Calculated properties

[HSEsol] Ca4GeS5, slab model of the (100) surface, thickness t ≈ 9 Å (ordered-cell indices), Zn substitution at the outermost Ca sites: CBM depth below vacuum = 2.97 eV